| formula | symmetry | method | result |
|---|---|---|---|
| UPuCl6 | #148 | r2SCAN+U | effective valence band density of states (300 K) 1.4e+21 cm⁻³; splitting between the top valence band and the next same-spin band 0.00 eV |
| Rb2Pu(BO3)2 | R-3m | r2SCAN | effective valence band density of states (300 K) 1.4e+20 cm⁻³; splitting between the top valence band and the next same-spin band 0.29 eV; energy separation between the spin-up and spin-down valence-band maxima 0.91 eV |
| Cs2CuFe3F12 | #2 | r2SCAN+U | effective valence band density of states (300 K) 1.1e+21 cm⁻³; splitting between the top valence band and the next same-spin band 1.65 eV; energy separation between the spin-up and spin-down valence-band maxima 1.01 eV |
| CaBi15Ti12O48 | #1 | r2SCAN | effective valence band density of states (300 K) 1.1e+20 cm⁻³; splitting between the top valence band and the next same-spin band 0.03 eV; energy separation between the spin-up and spin-down valence-band maxima 0.03 eV |
| KCrGeSe3 | #11 | r2SCAN+rVV10 | effective valence band density of states (300 K) 2.5e+19 cm⁻³; splitting between the top valence band and the next same-spin band 0.70 eV; energy separation between the spin-up and spin-down valence-band maxima 0.14 eV |
| LiAgPd2F6 | #146 | r2SCAN | effective valence band density of states (300 K) 3e+21 cm⁻³; splitting between the top valence band and the next same-spin band 0.00 eV; energy separation between the spin-up and spin-down valence-band maxima 0.06 eV |
| RbTlNiCl6 | #149 | r2SCAN+U+rVV10 | effective valence band density of states (300 K) 5.6e+20 cm⁻³; splitting between the top valence band and the next same-spin band 0.00 eV; energy separation between the spin-up and spin-down valence-band maxima 0.24 eV |
| Fe3Cr2Sb(PO4)6 | #1 | r2SCAN+U | effective valence band density of states (300 K) 3.2e+20 cm⁻³; splitting between the top valence band and the next same-spin band 1.14 eV; energy separation between the spin-up and spin-down valence-band maxima 0.43 eV |
| TlAg2CeBr6 | #146 | r2SCAN+U | effective valence band density of states (300 K) 1.4e+21 cm⁻³; splitting between the top valence band and the next same-spin band 0.00 eV; energy separation between the spin-up and spin-down valence-band maxima 0.01 eV |
| Rb2CuPu3O12 | #2 | r2SCAN | effective valence band density of states (300 K) 2.3e+20 cm⁻³; splitting between the top valence band and the next same-spin band 0.56 eV; energy separation between the spin-up and spin-down valence-band maxima 0.54 eV |
| RbSn(SO4)2 | #147 | r2SCAN | effective valence band density of states (300 K) 2.1e+21 cm⁻³; splitting between the top valence band and the next same-spin band 2.55 eV; energy separation between the spin-up and spin-down valence-band maxima 2.52 eV |
| Ce3Au3Sb4 | I-43d | r2SCAN+rVV10 | effective valence band density of states (300 K) 4.9e+20 cm⁻³; splitting between the top valence band and the next same-spin band 0.00 eV; energy separation between the spin-up and spin-down valence-band maxima 0.04 eV |
| KPbMnBr6 | #163 | r2SCAN+U+rVV10 | effective valence band density of states (300 K) 8e+20 cm⁻³; splitting between the top valence band and the next same-spin band 0.00 eV; energy separation between the spin-up and spin-down valence-band maxima 0.21 eV |
| Na2Sc2VO6 | #12 | r2SCAN+U | effective valence band density of states (300 K) 7e+20 cm⁻³; splitting between the top valence band and the next same-spin band 1.40 eV; energy separation between the spin-up and spin-down valence-band maxima 1.42 eV |
| Mg2Nb2MoO8 | #15 | r2SCAN+U | effective valence band density of states (300 K) 1.7e+20 cm⁻³; splitting between the top valence band and the next same-spin band 0.03 eV; energy separation between the spin-up and spin-down valence-band maxima 1.81 eV |
| CsWBr6 | R3m | r2SCAN+U+rVV10 | effective valence band density of states (300 K) 3.3e+20 cm⁻³; splitting between the top valence band and the next same-spin band 0.18 eV; energy separation between the spin-up and spin-down valence-band maxima 0.22 eV |